Q: What does r2SCAN shifted to the HSE06 gap give for Rb2EuP4O12 (I-4)?
A: The static index of refraction (electronic only) is 1.55, the high-frequency dielectric constant ε_∞ is 2.40, the n at 589 nm is 1.56, the optical anisotropy Δn in the long-wavelength limit is 0.011, the Δn at 589 nm is 0.011 and the Abbe number is 60.

Task: estimate the r²SCAN result for Li4Ba2SrP4 (Immm).
Answer: modulus of the barium nuclear quadrupole coupling e²Qq/h 26.6 MHz, highest Ba NQR frequency 14.2 MHz, EFG V_zz (Sr) -5.97 ×10²¹ V/m², (V_xx − V_yy)/V_zz at the Sr site 0.75, modulus of the strontium nuclear quadrupole coupling e²Qq/h 44.0 MHz and highest Sr NQR frequency 7.00 MHz

Task: estimate the r²SCAN result for Na6Cu9(PO4)8 (P-1).
Answer: effective mass of holes at 7° to the b-axis 1.9 mₑ, m_h* at 27° from [10−1] 7.1 mₑ and m_h at 13° to the (100) plane normal 13 mₑ

Q: What does r²SCAN give for Sr2Zn4AlGe3 (P-4m2)?
A: The mean Bader charge on strontium atoms is 1.37 e, the mean Bader charge on zinc atoms is -0.16 e, the mean Bader charge on aluminum atoms is 0.57 e and the mean Bader charge on germanium atoms is -0.90 e.

Task: estimate the r2SCAN+rVV10 result for RbSmTe2 (R-3m).
Answer: mean Bader charge on rubidium atoms 0.78 e, mean Bader charge on samarium atoms 1.78 e and mean Bader charge on tellurium atoms -1.28 e

Q: What does r2SCAN+U give for NiGeAsO6 (P-31c)?
A: The saturation magnetization is 0.40 T and the spin polarization at the Fermi level is -100 %.

Q: What does r2SCAN+U give for Mg4Co5Te3O18 (C2/c)?
A: The electron effective mass along the b axis is 0.40 mₑ, the electron m* at 11° relative to the a–b plane normal is 0.41 mₑ and the effective mass of electrons at an angle of 11° to the crystallographic a axis is 0.44 mₑ.

Task: estimate the r2SCAN+U result for CsGdCoO3 (Cmcm).
Answer: conduction-band effective mass 1.20 mₑ